DFT results

* AlN (wurtzite), B content 12.5% and La content 12.5% of cation sites, zero external stress, random alloy modelled by one Al₃₆B₆La₆N₄₈ SQS: DFT (PBEsol) (remark: not checked against measurements) a-axis lattice parameter 3.206 Å, c lattice parameter 5.045 Å
* reaction B(SiH₃)₂(g) + e⁻ → B(SiH₃)(g) + SiH₃⁻(g): B2GP-PLYP-D3(BJ)//ωB97X-D3(BJ) (remark: not checked against measurements; a structure keeps a stray imaginary mode) minimum energy thermochemically required for the reaction at 0 K 2.13 eV
* the gas-phase dissociative electron attachment e⁻ + AlH(nBu) → Al(nBu) + H⁻: ωB97M-V//ωB97X-D3(BJ) (remark: not checked against measurements) minimum energy thermochemically required for the reaction at 0 K 1.15 eV
* dehydrated amorphous SiO₂ surface exposing strained silicon atoms and bearing 1.4 free OH groups per square nanometer, C atom (bonded to O and 2 C; one of 2 alike) of intact adsorbed acetylacetone (enol), surface concentration Γ = 0.69 nm⁻²: PBEsol ΔSCF on r2SCAN+rVV10 geometries (remark: its lab check passed, but had no case like this; one small patch, and a learned potential made the glass; the surface is metastable, as it has a lower form; at best metastable, as a reacted form is lower; less sure, as electrons probably drifted into a level that the hole pulls down) C 1s core-electron binding energy (CEBE) from the adsorbate-free substrate's vacuum level on a scale anchored to one measured line 293.72 eV
* amorphous Ga-Zn-O with Ga:Zn = 1:2, Zn atom (with a share of the trapped electrons; neighbours O at 1.97, 2.02 and 2.18 Å; nearest metal Zn at 2.45 Å; 1.6 Å from the defect) at an O vacancy holding one H (charge -1; as H on metal; the missing O was bonded to 1 Ga and 3 Zn; nearest metals Zn at 1.5 Å, Zn at 1.6 Å, Zn at 1.8 Å, Zn at 2.0 Å and Zn at 3.3 Å): HSE06 ΔSCF on r2SCAN geometries (remark: not checked against measurements; a learned potential made the glass; metals trap two of the electrons, and in HSE06 such forms are almost never as stable as charge +1; without the cell's charged background, about 0.2 eV higher per unit of positive charge) Zn 2p BE shift vs. mean Zn BE of the defect-free film 0.18 eV
* polar o-phase (Pca21) Hf₀.₅Zr₀.₅O₂ (100) film with 6 layers of metal ions and vacuum on both sides, polar axis: c, ordering: alternate Hf and Zr planes, adsorbate loading per face: 2 HF per 26 Å²: r2SCAN+rVV10 (remark: the same calculation in HSE06 missed its lab check; sensitive to the arrangement of H; the k-mesh can miss a band edge) IE from the bulk valence band edge (P⁺ face) 7.50 eV, bulk-based ionization potential (IP) of the negative polar face 7.68 eV
* gaseous YCl3(PH3): PBE0-D3(BJ) electric dipole moment 4.00 D, energy of the highest occupied molecular orbital -8.69 eV, calculated H-L gap 7.06 eV, zero-point vibrational energy (ZPVE) 77.4 kJ mol⁻¹, standard entropy S° at 298 K 422 J/(mol K), wavenumber of the strongest IR-active mode in the harmonic approximation 372 cm⁻¹
* NH₂- and NH-covered beta-phase Si₃N₄(0001) (6.0 and 6.0 per nm², respectively), C atom (in C10H24N3W; bonded to N and 3 C; one of 2 alike) of the adsorbed product of the step N-H* + W(NtBu)2(NMe2)2 → N-W(NtBu)2(NMe2)* + HNMe2, surface concentration Γ = 0.67 nm⁻²: HSE06 ΔSCF on r2SCAN+rVV10 geometries (remark: not checked against measurements; the product may have lower forms) core-level C 1s binding-energy shift (relative to C bonded to N and 3 C in gaseous W(NtBu)2(NMe2)2) -0.87 eV
* P42/mnm phase of SnO₂ containing 1.7×10²¹ tungsten atoms per cm³ in place of 6.25% of its tin atoms, neutral dopants in a periodic supercell, undoped r2SCAN lattice parameters, without SOC: TASK on r2SCAN geometries (remark: the same calculation in HSE06 missed its lab check; dopant states pin the Fermi level, so the carrier count is an estimate) Fermi level position with respect to the valence band edge (E_F − E_v) 3.467 eV, shift of the absorption edge to higher energy 0.914 eV
* zinc-blende silicon carbide, interstitial Li, +1 charge state, 1 × 10²⁰ defects per cm³, excluding phonon scattering by free carriers: HSE06 (partly with r2SCAN force constants) + T-matrix and Boltzmann transport (remark: the same calculation in r2SCAN missed its lab check on dopants that give free carriers; the defect's scattering is probably a little low) mean phonon-defect scattering rate τ⁻¹ at 2 THz from the force-constant perturbation V_K alone 0.034 ns⁻¹, mean phonon-defect scattering rate τ⁻¹ at 3 THz from the force-constant perturbation V_K alone 0.19 ns⁻¹, mean phonon-defect scattering rate τ⁻¹ at 4 THz from the force-constant perturbation V_K alone 0.67 ns⁻¹, mean phonon-defect scattering rate τ⁻¹ at 6 THz from the force-constant perturbation V_K alone 3.7 ns⁻¹, mean phonon-defect scattering rate τ⁻¹ at 8 THz from the force-constant perturbation V_K alone 17 ns⁻¹, mean phonon-defect scattering rate τ⁻¹ at 12 THz from the force-constant perturbation V_K alone 62 ns⁻¹
* niobium dioxide [No. 88]: RPBE//rev-vdW-DF2 (remark: not checked against measurements) ΔG_f(200 °C) from Nb(s) and O₂(g, 1 bar), harmonic approximation -2.035 eV atom⁻¹, ΔG_f(300 °C) from Nb(s) and O₂(g, 1 bar), harmonic approximation -1.972 eV atom⁻¹, ΔG_f(400 °C) from Nb(s) and O₂(g, 1 bar), harmonic approximation -1.910 eV atom⁻¹
* SiHF₂(a) → SiF₂(a) + H(a) on the Ir(211) facet: harmonic transition-state theory on optB88-vdW//rev-vdW-DF2 (remark: the same calculation in rev-vdW-DF2 missed its lab check on barriers; the saddle is mainly another motion than the bond's breaking) log10 k_fwd (s⁻¹) at 200 °C 11.7, log10 k_fwd (s⁻¹) at 300 °C 11.8, log10 k_fwd (s⁻¹) at 400 °C 11.9, log10 of the backward rate constant in site⁻¹ s⁻¹ at 300 °C and unit coverages 1.2
* dimerized Si₀.₅Ge₀.₅(100)-2×1 with one H adsorbed at each end of every dimer, reaction Si-H* + SiH2Cl2 → Si-SiH2Cl* + HCl (ligand exchange on a hydrogen-ended surface), 1.22 nm² supercell: ωB97M-V//r2SCAN+rVV10 (remark: not checked against measurements; one random arrangement of the alloy) activation energy from the adsorbed state 2.10 eV, transition-state energy relative to the separated reactants 1.74 eV, reverse activation barrier measured from the adsorbed final state 1.32 eV, energetic span of the reaction path, desorption included (largest rise from any state to a later one) 2.10 eV
* Lu₂Ir₃Si₅ [No. 72], r2SCAN-optimized geometry with lattice parameters c < a < b: r2SCAN + SOC + Boltzmann transport with a constant mean free path (remark: the same calculation in r2SCAN missed its lab check) effective carrier density derived from the magnitude of the averaged Hall coefficient at 295 K 1.04 ×10²² cm⁻³, Hall mobility per nm of mean free path at 295 K 1.69 cm² V⁻¹ s⁻¹
* bare Ru(0001) slab, RuO4 adsorbed on a full inhibitor layer of methanethiol (bound by MeSH → CH3S* + ½ H2; 6.3 per nm²), surface cell area 1.57 nm²: rev-vdW-DF2//r2SCAN+rVV10 (remark: not checked against measurements; the adsorbed precursor is ionized, so this holds only at about one per cell) adsorption energy for molecular (undissociated) adsorption, negative if favorable -1.27 eV
* amorphous Ga2O3, Ga atom (bonded to 5 O at 1.81 to 2.30 Å) (the lower in coupling of 2 such), defect-free, quenched sample 1: r2SCAN with semicore states (remark: such values missed their lab check; a learned potential made the glass) quadrupole interaction constant C_Q of the ⁷¹Ga nucleus -26.1 MHz